r2SCAN predicts that Cu2B2Se3S (space group C2) has a position of the strongest infrared absorption band of 492 cm⁻¹, an intensity of the strongest IR band of 613 km/mol, a combined IR intensity of all vibrational modes of 2002 km/mol and a largest ω$_{LO}$ among the polar modes of 630 cm⁻¹. r²SCAN and HSE06 gives rhombohedral gadolinium aluminate (GdAlO$_3$) (space group R$\bar{3}$c, rhombohedral) a position of the strongest infrared absorption band of 450 cm⁻¹, an intensity of the strongest IR band of 1945 km/mol, a combined IR intensity of all vibrational modes of 4339 km/mol and a largest ω$_{LO}$ among the polar modes of 776 cm⁻¹. r²SCAN+U and HSE06 predicts that rhombohedral Ba$_2$NiTeO$_6$ (space group R$\bar{3}$m, rhombohedral) has a position of the strongest infrared absorption band of 611 cm⁻¹, an intensity of the strongest IR band of 908 km/mol, a combined IR intensity of all vibrational modes of 6361 km/mol and a largest ω$_{LO}$ among the polar modes of 752 cm⁻¹. r²SCAN+U and HSE06 gives monoclinic KMn$_2$O(HPO$_4$)(PO$_4$) (space group P2$_1$/m, monoclinic) a position of the strongest infrared absorption band of 3572 cm⁻¹, an intensity of the strongest IR band of 1700 km/mol, a combined IR intensity of all vibrational modes of 13536 km/mol and a largest ω$_{LO}$ among the polar modes of 3594 cm⁻¹. r²SCAN+rVV10 and r²SCAN predicts that SrCaS2 (space group R-3m) has a position of the strongest infrared absorption band of 213 cm⁻¹, an intensity of the strongest IR band of 1049 km/mol, a combined IR intensity of all vibrational modes of 1583 km/mol and a largest ω$_{LO}$ among the polar modes of 329 cm⁻¹. r2SCAN gives rhombohedral boron subphosphide (B$_6$P) (space group R$\bar{3}$m, rhombohedral) a position of the strongest infrared absorption band of 993 cm⁻¹, an intensity of the strongest IR band of 50.7 km/mol, a combined IR intensity of all vibrational modes of 320 km/mol and a largest ω$_{LO}$ among the polar modes of 994 cm⁻¹. r²SCAN and HSE06 predicts that rhombohedral HgRhF$_6$ (space group R$\bar{3}$, rhombohedral) has a position of the strongest infrared absorption band of 553 cm⁻¹, an intensity of the strongest IR band of 1240 km/mol, a combined IR intensity of all vibrational modes of 2302 km/mol and a largest ω$_{LO}$ among the polar modes of 650 cm⁻¹. r2SCAN predicts that orthorhombic lithium zinc silicate (Li$_2$ZnSiO$_4$) (space group Pmn2$_1$, orthorhombic) has a position of the strongest infrared absorption band of 870 cm⁻¹, an intensity of the strongest IR band of 851 km/mol, a combined IR intensity of all vibrational modes of 4341 km/mol and a largest ω$_{LO}$ among the polar modes of 993 cm⁻¹. r2SCAN predicts that monoclinic K$_4$Be$_3$O$_5$ (space group C2/c, monoclinic) has a position of the strongest infrared absorption band of 778 cm⁻¹, an intensity of the strongest IR band of 1436 km/mol, a combined IR intensity of all vibrational modes of 5868 km/mol and a largest ω$_{LO}$ among the polar modes of 1204 cm⁻¹. r²SCAN+rVV10 and r²SCAN gives AgIn5S8 (space group P-42m) a position of the strongest infrared absorption band of 259 cm⁻¹, an intensity of the strongest IR band of 1146 km/mol, a combined IR intensity of all vibrational modes of 4003 km/mol and a largest ω$_{LO}$ among the polar modes of 358 cm⁻¹. r2SCAN predicts that rhombohedral AgBi$_2$SbO$_6$ (space group R3, rhombohedral) has a position of the strongest infrared absorption band of 144 cm⁻¹, an intensity of the strongest IR band of 1573 km/mol, a combined IR intensity of all vibrational modes of 9037 km/mol and a largest ω$_{LO}$ among the polar modes of 625 cm⁻¹. r2SCAN predicts that rhombohedral Mg$_3$InGaO$_6$ (space group R3m, rhombohedral) has a position of the strongest infrared absorption band of 511 cm⁻¹, an intensity of the strongest IR band of 1651 km/mol, a combined IR intensity of all vibrational modes of 6169 km/mol and a largest ω$_{LO}$ among the polar modes of 705 cm⁻¹.